First-principles data

N-decorated O vacancy near the interface of amorphous Al2O3 on amorphous In3GaZn2O8, in the amorphous In3GaZn2O8, 0.6 Å away from interface 2 by TASK (remark: one site in one model; a metastable level in HSE06; the glass itself may hold the carrier; includes a wider rearrangement of the stack; the same calculation in HSE06 missed its lab check) → transition level above valence band of amorphous In3GaZn2O8 (+2/+1) 0.33 eV
hydrogen interstitial close to the amorphous HfO2/amorphous In3GaZn2O8 interface, 6.2 Å deep in the amorphous HfO2 measured from interface #2, number of bonds: 1 to O for charge +1 e, 3 to Hf for charge -1 e by hybrid DFT (HSE06) (remark: one site in one model; a metastable level; the H stays a proton, with its electrons on the stack's own atoms; a charge may be bound only by the small cell; this method missed its lab check) → transition level above valence band of amorphous In3GaZn2O8 (0/-1) 1.87 eV, transition level below conduction band of amorphous In3GaZn2O8 (0/-1) 0.40 eV, transition level above valence band of amorphous HfO2 (0/-1) 1.77 eV, transition level below conduction band of amorphous HfO2 (0/-1) 3.79 eV